{"compound": "In₆Ga₂PtO₈", "space_group": "Fm3̄m, #225", "method": "DFT (r2SCAN)", "arithmetic mean of the Voigt and Reuss shear moduli [GPa]": 59.51, "Young's modulus (Voigt–Reuss–Hill average) [GPa]": 156.9, "elastic stiffness coefficient c11 [GPa]": 262.4, "elastic stiffness coefficient c12 [GPa]": 85.30, "elastic stiffness coefficient c44 [GPa]": 45.38, "ν (Hill average)": 0.319}
{"compound": "Cu₄CoSnSiS₇", "space_group": "P1, #1", "method": "PET-OMat-S+D3(BJ) (machine-learned potential)", "remark": "not the ground state", "arithmetic mean of the Voigt and Reuss shear moduli [GPa]": 28.89, "Young's modulus (Voigt–Reuss–Hill average) [GPa]": 77.69, "max. Γ phonon freq. (computed cell) [cm-1]": 505.6, "enthalpy of mixing ΔH_mix from the C2 end members Cu₄CoSi₂S₇ and Cu₄CoSn₂S₇ [meV per atom]": 2.125, "ν (Hill average)": 0.344, "longitudinal wave velocity of the polycrystalline aggregate [km/s]": 5.218}
{"compound": "Mn₂Fe₂Ni₂Pd", "space_group": "Imm2, #44", "method": "MACE-MPA-0 (machine-learned potential)", "arithmetic mean of the Voigt and Reuss shear moduli [GPa]": 73.54, "Young's modulus (Voigt–Reuss–Hill average) [GPa]": 184.6, "max. Γ phonon freq. (computed cell) [cm-1]": 220.8, "enthalpy of mixing ΔH_mix from the Imm2 end members Mn₂Fe₂Pd₃ and Mn₂Fe₂Ni₃ [meV per atom]": 13.84, "ν (Hill average)": 0.255, "longitudinal wave velocity of the polycrystalline aggregate [km/s]": 5.032}
{"compound": "Pd₈CuGe₂", "space_group": "Immm, #71", "method": "PET-OMat-S (machine-learned potential)", "arithmetic mean of the Voigt and Reuss shear moduli [GPa]": 44.19, "Young's modulus (Voigt–Reuss–Hill average) [GPa]": 120.8, "ν (Hill average)": 0.366, "longitudinal wave velocity of the polycrystalline aggregate [km/s]": 4.462, "speed of sound (shear waves, polycrystal) [km/s]": 2.050, "Debye temperature ΘD from the average sound velocity [K]": 277.5}
{"compound": "CsLiSnCl₆", "space_group": "P312, #149", "method": "DFT (PBEsol)", "arithmetic mean of the Voigt and Reuss shear moduli [GPa]": 5.84, "Young's modulus (Voigt–Reuss–Hill average) [GPa]": 15.35, "elastic stiffness coefficient c11 [GPa]": 23.44, "elastic stiffness coefficient c12 [GPa]": 9.67, "elastic stiffness coefficient c13 [GPa]": 9.39}
{"compound": "FeCoPt₆Cu₈", "space_group": "P1̄, #2", "method": "PET-OMat-S (machine-learned potential)", "arithmetic mean of the Voigt and Reuss shear moduli [GPa]": 69.54, "Young's modulus (Voigt–Reuss–Hill average) [GPa]": 184.8, "max. Γ phonon freq. (computed cell) [cm-1]": 243.0, "enthalpy of mixing ΔH_mix from the C2/m end members CoPt₃Cu₄ and FePt₃Cu₄ [meV per atom]": -4.016, "ν (Hill average)": 0.329, "longitudinal wave velocity of the polycrystalline aggregate [km/s]": 4.438}
{"compound": "Ca₆HfO₈", "space_group": "Fm3̄m, #225", "method": "MACE-MPA-0 (machine-learned potential)", "arithmetic mean of the Voigt and Reuss shear moduli [GPa]": 68.53, "Young's modulus (Voigt–Reuss–Hill average) [GPa]": 168.2, "elastic stiffness coefficient c11 [GPa]": 185.6, "elastic stiffness coefficient c12 [GPa]": 61.54, "elastic stiffness coefficient c44 [GPa]": 73.24, "ν (Hill average)": 0.228}
{"compound": "AgZn₄", "space_group": "I4/mmm, #139", "method": "PET-OMat-S (machine-learned potential)", "arithmetic mean of the Voigt and Reuss shear moduli [GPa]": 12.53, "Young's modulus (Voigt–Reuss–Hill average) [GPa]": 35.46, "elastic stiffness coefficient c11 [GPa]": 97.57, "elastic stiffness coefficient c12 [GPa]": 54.82, "elastic stiffness coefficient c13 [GPa]": 61.56, "elastic stiffness coefficient c33 [GPa]": 74.74}
{"compound": "Al₂SnSe", "space_group": "I4̄2d, #122", "method": "DFT (r2SCAN)", "arithmetic mean of the Voigt and Reuss shear moduli [GPa]": 28.19, "Young's modulus (Voigt–Reuss–Hill average) [GPa]": 71.72, "elastic stiffness coefficient c11 [GPa]": 75.94, "elastic stiffness coefficient c12 [GPa]": 43.03, "elastic stiffness coefficient c13 [GPa]": 38.49, "elastic stiffness coefficient c33 [GPa]": 80.58}
{"compound": "LiTaCoAl", "space_group": "F4̄3m, #216", "method": "PET-OMat-S (machine-learned potential)", "arithmetic mean of the Voigt and Reuss shear moduli [GPa]": 93.75, "Young's modulus (Voigt–Reuss–Hill average) [GPa]": 233.0, "elastic stiffness coefficient c11 [GPa]": 257.5, "elastic stiffness coefficient c12 [GPa]": 97.60, "elastic stiffness coefficient c44 [GPa]": 104.3, "ν (Hill average)": 0.243}
{"compound": "Pb3Hg3SeTe2S3", "space_group": "Cm", "method": "PET-OMAD-S (machine-learned potential)", "arithmetic mean of the Voigt and Reuss shear moduli [GPa]": 6.08, "Young's modulus (Voigt–Reuss–Hill average) [GPa]": 16.86, "max. Γ phonon freq. (computed cell) [cm-1]": 258.1, "enthalpy of mixing ΔH_mix from the Cm end members Pb₃Hg₃SeTe₅ and Pb₃Hg₃SeS₅ [meV per atom]": 34.06, "ν (Hill average)": 0.387, "longitudinal wave velocity of the polycrystalline aggregate [km/s]": 2.067}
{"compound": "Y₅Ru₂O₁₂", "space_group": "C2/m, #12", "method": "SevenNet-l3i5 (machine-learned potential)", "arithmetic mean of the Voigt and Reuss shear moduli [GPa]": 60.33, "Young's modulus (Voigt–Reuss–Hill average) [GPa]": 160.7, "ν (Hill average)": 0.332, "longitudinal wave velocity of the polycrystalline aggregate [km/s]": 6.607, "speed of sound (shear waves, polycrystal) [km/s]": 3.317, "Debye temperature ΘD from the average sound velocity [K]": 466.7}
{"compound": "Zr4TiO5", "space_group": "C2/m", "method": "MACE-MPA-0 (machine-learned potential)", "arithmetic mean of the Voigt and Reuss shear moduli [GPa]": 58.70, "Young's modulus (Voigt–Reuss–Hill average) [GPa]": 156.9, "max. Γ phonon freq. (computed cell) [cm-1]": 409.0, "enthalpy of mixing ΔH_mix from the C2/m end members TiO and ZrO [meV per atom]": 14.77, "ν (Hill average)": 0.336, "longitudinal wave velocity of the polycrystalline aggregate [km/s]": 6.230}
{"compound": "MgAl₂GeO₆", "space_group": "C2/c, #15", "method": "MACE-MPA-0 (machine-learned potential)", "arithmetic mean of the Voigt and Reuss shear moduli [GPa]": 55.70, "Young's modulus (Voigt–Reuss–Hill average) [GPa]": 140.8, "ν (Hill average)": 0.264, "longitudinal wave velocity of the polycrystalline aggregate [km/s]": 7.016, "speed of sound (shear waves, polycrystal) [km/s]": 3.975, "Debye temperature ΘD from the average sound velocity [K]": 580.8}
{"compound": "RbCrSe₂", "space_group": "P3̄m1, #164", "method": "SevenNet-0 (machine-learned potential)", "arithmetic mean of the Voigt and Reuss shear moduli [GPa]": 22.99, "Young's modulus (Voigt–Reuss–Hill average) [GPa]": 58.51, "elastic stiffness coefficient c11 [GPa]": 78.81, "elastic stiffness coefficient c12 [GPa]": 32.13, "elastic stiffness coefficient c13 [GPa]": 20.24, "elastic stiffness coefficient c33 [GPa]": 83.05}
{"compound": "PdNi₄", "space_group": "C2/m, #12", "method": "PET-OMat-S (machine-learned potential)", "arithmetic mean of the Voigt and Reuss shear moduli [GPa]": 75.77, "Young's modulus (Voigt–Reuss–Hill average) [GPa]": 201.0, "ν (Hill average)": 0.327, "longitudinal wave velocity of the polycrystalline aggregate [km/s]": 5.530, "speed of sound (shear waves, polycrystal) [km/s]": 2.806, "Debye temperature ΘD from the average sound velocity [K]": 411.6}
{"compound": "AgTaSe2S", "space_group": "Cmc21", "method": "PET-OMAD-S (machine-learned potential)", "arithmetic mean of the Voigt and Reuss shear moduli [GPa]": 28.77, "Young's modulus (Voigt–Reuss–Hill average) [GPa]": 77.13, "max. Γ phonon freq. (computed cell) [cm-1]": 345.9, "enthalpy of mixing ΔH_mix from the Cmcm end members AgTaS₃ and AgTaSe₃ [meV per atom]": 6.411, "ν (Hill average)": 0.340, "longitudinal wave velocity of the polycrystalline aggregate [km/s]": 3.822}
{"compound": "AuInSn₂", "space_group": "R3m, #160", "method": "PET-OMAD-S (machine-learned potential)", "remark": "doubtful: it relaxed to a cell whose proportions differ from the given one's by over 8%", "arithmetic mean of the Voigt and Reuss shear moduli [GPa]": 6.72, "Young's modulus (Voigt–Reuss–Hill average) [GPa]": 19.32, "elastic stiffness coefficient c11 [GPa]": 61.29, "elastic stiffness coefficient c12 [GPa]": 54.21, "elastic stiffness coefficient c13 [GPa]": 45.20, "elastic stiffness coefficient c33 [GPa]": 55.85}
{"compound": "Sr₄O₃F₂", "space_group": "C2/m, #12", "method": "SevenNet-l3i5+D3(BJ) (machine-learned potential)", "arithmetic mean of the Voigt and Reuss shear moduli [GPa]": 30.91, "Young's modulus (Voigt–Reuss–Hill average) [GPa]": 79.87, "ν (Hill average)": 0.292, "longitudinal wave velocity of the polycrystalline aggregate [km/s]": 4.983, "speed of sound (shear waves, polycrystal) [km/s]": 2.700, "Debye temperature ΘD from the average sound velocity [K]": 336.2}
{"compound": "Zr₂TiGe₂", "space_group": "P4/mbm, #127", "method": "PET-MAD-S 1.6 (machine-learned potential)", "arithmetic mean of the Voigt and Reuss shear moduli [GPa]": 73.18, "Young's modulus (Voigt–Reuss–Hill average) [GPa]": 179.6, "elastic stiffness coefficient c11 [GPa]": 210.8, "elastic stiffness coefficient c12 [GPa]": 65.32, "elastic stiffness coefficient c13 [GPa]": 65.13, "elastic stiffness coefficient c33 [GPa]": 177.4}
{"compound": "Co₅Cu₂", "space_group": "P3m1, #156", "method": "PET-OMat-S (machine-learned potential)", "arithmetic mean of the Voigt and Reuss shear moduli [GPa]": 75.28, "Young's modulus (Voigt–Reuss–Hill average) [GPa]": 196.2, "elastic stiffness coefficient c11 [GPa]": 287.1, "elastic stiffness coefficient c12 [GPa]": 132.2, "elastic stiffness coefficient c13 [GPa]": 87.54, "elastic stiffness coefficient c33 [GPa]": 308.8}
{"compound": "RbCd₄P₂As", "space_group": "R3̄m, #166", "method": "MACE-MPA-0 (machine-learned potential)", "arithmetic mean of the Voigt and Reuss shear moduli [GPa]": 16.42, "Young's modulus (Voigt–Reuss–Hill average) [GPa]": 42.89, "elastic stiffness coefficient c11 [GPa]": 70.81, "elastic stiffness coefficient c12 [GPa]": 34.08, "elastic stiffness coefficient c13 [GPa]": 21.87, "elastic stiffness coefficient c33 [GPa]": 46.50}
{"compound": "Re8CrFeSi6", "space_group": "I-42m", "method": "MACE-MPA-0 (machine-learned potential)", "arithmetic mean of the Voigt and Reuss shear moduli [GPa]": 107.8, "Young's modulus (Voigt–Reuss–Hill average) [GPa]": 290.8, "max. Γ phonon freq. (computed cell) [cm-1]": 435.2, "enthalpy of mixing ΔH_mix from the I4/mcm end members Re₄CrSi₃ and Re₄FeSi₃ [meV per atom]": 0.183, "ν (Hill average)": 0.349, "longitudinal wave velocity of the polycrystalline aggregate [km/s]": 5.759}
{"compound": "Ag₈Al", "space_group": "I4/mmm, #139", "method": "MACE-MPA-0 (machine-learned potential)", "arithmetic mean of the Voigt and Reuss shear moduli [GPa]": 24.56, "Young's modulus (Voigt–Reuss–Hill average) [GPa]": 66.98, "elastic stiffness coefficient c11 [GPa]": 125.7, "elastic stiffness coefficient c12 [GPa]": 45.37, "elastic stiffness coefficient c13 [GPa]": 74.34, "elastic stiffness coefficient c33 [GPa]": 97.84}
{"compound": "Sr8SnPbO12", "space_group": "R-3", "method": "MACE-MPA-0 (machine-learned potential)", "arithmetic mean of the Voigt and Reuss shear moduli [GPa]": 41.42, "Young's modulus (Voigt–Reuss–Hill average) [GPa]": 106.5, "max. Γ phonon freq. (computed cell) [cm-1]": 532.8, "ν (Hill average)": 0.286, "longitudinal wave velocity of the polycrystalline aggregate [km/s]": 4.950, "speed of sound (shear waves, polycrystal) [km/s]": 2.709}
{"compound": "In₃Al₆BC₂", "space_group": "C2/m, #12", "method": "SevenNet-l3i5 (machine-learned potential)", "arithmetic mean of the Voigt and Reuss shear moduli [GPa]": 21.35, "Young's modulus (Voigt–Reuss–Hill average) [GPa]": 57.36, "max. Γ phonon freq. (computed cell) [cm-1]": 775.5, "ν (Hill average)": 0.343, "longitudinal wave velocity of the polycrystalline aggregate [km/s]": 4.601, "speed of sound (shear waves, polycrystal) [km/s]": 2.248}
{"compound": "Sr3PtAlIn2Sn2", "space_group": "Amm2", "method": "MACE-MPA-0 (machine-learned potential)", "arithmetic mean of the Voigt and Reuss shear moduli [GPa]": 23.74, "Young's modulus (Voigt–Reuss–Hill average) [GPa]": 60.51, "max. Γ phonon freq. (computed cell) [cm-1]": 200.0, "enthalpy of mixing ΔH_mix from the P6̄2m end members Sr₃PtIn₃Sn₂ and Sr₃PtAl₃Sn₂ [meV per atom]": -7.746, "ν (Hill average)": 0.274, "longitudinal wave velocity of the polycrystalline aggregate [km/s]": 3.457}
{"compound": "Cd₄Zn₂S₃Te₃", "space_group": "Cm, #8", "method": "Stillinger-Weber (force field)", "arithmetic mean of the Voigt and Reuss shear moduli [GPa]": 26.63, "Young's modulus (Voigt–Reuss–Hill average) [GPa]": 69.33, "max. Γ phonon freq. (computed cell) [cm-1]": 413.3, "ν (Hill average)": 0.302, "longitudinal wave velocity of the polycrystalline aggregate [km/s]": 4.159, "speed of sound (shear waves, polycrystal) [km/s]": 2.217}
{"compound": "LiCu₂SbS₄", "space_group": "Pc, #7", "method": "PET-OMAD-S (machine-learned potential)", "arithmetic mean of the Voigt and Reuss shear moduli [GPa]": 19.66, "Young's modulus (Voigt–Reuss–Hill average) [GPa]": 52.63, "max. Γ phonon freq. (computed cell) [cm-1]": 387.5, "enthalpy of mixing ΔH_mix from the Pmn21 end members Cu₃SbS₄ and Li₃SbS₄ [meV per atom]": 8.212, "ν (Hill average)": 0.339, "longitudinal wave velocity of the polycrystalline aggregate [km/s]": 4.453}
{"compound": "Y4CoAg", "space_group": "C2/c", "method": "DFT (PBEsol)", "arithmetic mean of the Voigt and Reuss shear moduli [GPa]": 18.66, "Young's modulus (Voigt–Reuss–Hill average) [GPa]": 50.41, "ν (Hill average)": 0.351, "longitudinal wave velocity of the polycrystalline aggregate [km/s]": 3.717, "speed of sound (shear waves, polycrystal) [km/s]": 1.780, "Debye temperature ΘD from the average sound velocity [K]": 205.0}
{"compound": "Sn₂Si₅C", "space_group": "I4̄, #82", "method": "DFT (PBEsol)", "arithmetic mean of the Voigt and Reuss shear moduli [GPa]": 56.74, "Young's modulus (Voigt–Reuss–Hill average) [GPa]": 141.5, "elastic stiffness coefficient c11 [GPa]": 149.5, "elastic stiffness coefficient c12 [GPa]": 62.34, "elastic stiffness coefficient c13 [GPa]": 68.86, "elastic stiffness coefficient c33 [GPa]": 139.3}
{"compound": "BaSiTe₃", "space_group": "P1̄, #2", "method": "DFT (PBEsol)", "arithmetic mean of the Voigt and Reuss shear moduli [GPa]": 9.24, "Young's modulus (Voigt–Reuss–Hill average) [GPa]": 23.53, "ν (Hill average)": 0.273, "longitudinal wave velocity of the polycrystalline aggregate [km/s]": 2.381, "speed of sound (shear waves, polycrystal) [km/s]": 1.330}